Computed values

SrAg5 (space group P6/mmm), +3% biaxial strain in the (11-20) plane by optB88-vdW => density of states N(E) averaged over approximately EF ± 0.2 eV 0.389 states/eV per atom, mean in-plane stress (negative in compression) 2.840 GPa
Nb5Ta3 (space group P4/mmm) by LDA (VWN) => density of states N(E) averaged over approximately EF ± 0.2 eV 1.535 states/eV per atom
chi-Co3W, -3% uniaxial strain along [0001] by HSE06 => density of states N(E) averaged over approximately EF ± 0.2 eV 0.273 states/eV per atom, electron spin polarization in an energy window around EF -9.56 %, largest atomic spin magnetic moment 1.128 μ_B
BaPt2Zn4 (space group I4/mmm) by HSE03 => density of states N(E) averaged over approximately EF ± 0.2 eV 0.386 states/eV per atom